a-InGaZnO4 at a low density of 5.24 g/cm³, Zn atom (bonded to 3 O; to 4 O without the defect; 3.29 Å from the defect) at interstitial H (charge -1; as H on metal; nearest metals In at 1.9 Å, In at 2.1 Å, Ga at 3.1 Å, Zn at 3.3 Å and Zn at 3.5 Å) by r2SCAN (remark: not checked against measurements; a learned potential made the glass; usually not the lowest form at this charge; without the cell's charged background, about 0.2 eV higher per unit of positive charge; with the core hole its sign may differ) -> initial-state Zn 1s binding-energy shift (relative to its element's mean in the defect-free film) 0.06 eV, initial-state Zn 1s binding-energy shift (relative to the same atom without the defect) 0.17 eV
a-InGaZnO (In:Ga:Zn = 1:1:4), Zn atom (bonded to 4 O; 3.51 Å from the defect) at interstitial H (charge -1; as H on metal; nearest metals Zn at 1.6 Å, Zn at 1.8 Å, In at 2.9 Å, Zn at 3.0 Å and In at 3.3 Å) by r2SCAN (remark: not checked against measurements; a learned potential made the glass; usually not the lowest form at this charge; without the cell's charged background, about 0.2 eV higher per unit of positive charge; with the core hole its sign may differ) -> initial-state Zn 1s binding-energy shift (relative to its element's mean in the defect-free film) -0.24 eV, initial-state Zn 1s binding-energy shift (relative to the same atom without the defect) -0.06 eV
amorphous gallium zinc oxide with an atomic Ga:Zn ratio of 1:5, Zn atom (with a share of the trapped electrons; neighbours O at 1.96 and 2.05 Å; nearest metal Zn at 2.41 Å; 4.02 Å from the defect) at interstitial H (charge -1; as a hydroxyl; nearest metals Zn at 2.4 Å, Zn at 2.4 Å, Zn at 2.6 Å, Zn at 2.6 Å and Zn at 2.7 Å) by r2SCAN (remark: not checked against measurements; a learned potential made the glass; metals trap two of the electrons, and in HSE06 such forms are almost never as stable as charge +1; includes a lasting rearrangement of the glass; without the cell's charged background, about 0.2 eV higher per unit of positive charge; with the core hole its sign may differ) -> initial-state Zn 1s binding-energy shift (relative to its element's mean in the defect-free film) 0.84 eV, initial-state Zn 1s binding-energy shift (relative to the same atom without the defect) 0.68 eV
a-InGaZnO (In:Ga:Zn = 2:1:3), Zn atom (bonded to 4 O; 2.84 Å from the defect) at interstitial H (charge -1; as H on metal; nearest metals Ga at 1.7 Å, Zn at 2.0 Å, Zn at 2.4 Å, Zn at 2.8 Å and Zn at 3.2 Å) by r2SCAN (remark: not checked against measurements; a learned potential made the glass; usually not the lowest form at this charge; without the cell's charged background, about 0.2 eV higher per unit of positive charge; with the core hole its sign may differ) -> initial-state Zn 1s binding-energy shift (relative to its element's mean in the defect-free film) -0.09 eV, initial-state Zn 1s binding-energy shift (relative to the same atom without the defect) 0.01 eV
amorphous gallium zinc oxide with an atomic Ga:Zn ratio of 1:2, Zn atom (bonded to 5 O and 1 H; to 5 O without the defect; 1.80 Å from the defect) at interstitial H (charge -1; as H on metal; nearest metals Ga at 1.6 Å, Zn at 1.8 Å, Zn at 2.8 Å, Ga at 2.9 Å and Ga at 2.9 Å) by r2SCAN (remark: not checked against measurements; a learned potential made the glass; usually not the lowest form at this charge; without the cell's charged background, about 0.2 eV higher per unit of positive charge; with the core hole its sign may differ) -> initial-state Zn 1s binding-energy shift (relative to its element's mean in the defect-free film) -0.13 eV, initial-state Zn 1s binding-energy shift (relative to the same atom without the defect) 0.26 eV
amorphous indium zinc oxide with an atomic In:Zn ratio of 1:3, Zn atom (bonded to 4 O; 2.26 Å from the defect) at interstitial H (charge -1; as a hydroxyl; nearest metals Zn at 2.2 Å, Zn at 2.3 Å, In at 2.5 Å, In at 2.6 Å and In at 2.6 Å) by r2SCAN (remark: not checked against measurements; a learned potential made the glass; it may ionize in a larger cell; metals trap two of the electrons, and in HSE06 such forms are almost never as stable as charge +1; includes a lasting rearrangement of the glass; without the cell's charged background, about 0.2 eV higher per unit of positive charge; with the core hole its sign may differ) -> initial-state Zn 1s binding-energy shift (relative to its element's mean in the defect-free film) 0.84 eV, initial-state Zn 1s binding-energy shift (relative to the same atom without the defect) 0.71 eV
a-InGaZnO (In:Ga:Zn = 3:1:2), Zn atom (bonded to 4 O; 3.20 Å from the defect) at interstitial H (charge -1; as a hydroxyl; nearest metals Ga at 2.5 Å, In at 2.8 Å, Zn at 2.8 Å, Zn at 3.2 Å and Ga at 3.3 Å) by r2SCAN (remark: not checked against measurements; a learned potential made the glass; it may ionize in a larger cell; metals trap two of the electrons, and in HSE06 such forms are almost never as stable as charge +1; without the cell's charged background, about 0.2 eV higher per unit of positive charge; with the core hole its sign may differ) -> initial-state Zn 1s binding-energy shift (relative to its element's mean in the defect-free film) -0.31 eV, initial-state Zn 1s binding-energy shift (relative to the same atom without the defect) 0.02 eV
a-InGaZnO (In:Ga:Zn = 4:2:3), Zn atom (bonded to 4 O; 2.10 Å from the defect) at an O vacancy (charge +2; the missing O was bonded to 1 In, 1 Ga and 2 Zn; nearest metals Zn at 2.1 Å, In at 2.5 Å, Ga at 2.6 Å, Zn at 2.7 Å and Zn at 3.5 Å) by r2SCAN (remark: not checked against measurements; a learned potential made the glass; includes a lasting rearrangement of the glass; without the cell's charged background, about 0.2 eV higher per unit of positive charge; with the core hole its sign may differ) -> initial-state Zn 1s binding-energy shift (relative to its element's mean in the defect-free film) 0.40 eV, initial-state Zn 1s binding-energy shift (relative to the same atom without the defect) -0.12 eV